Calculated properties

Q: What does DFT-r2SCAN give for the (11-20) surface plane of Ru3RhPt2 [#156] (film thickness 4.1 Å)?
A: The surface energy is 2.76 J/m^2.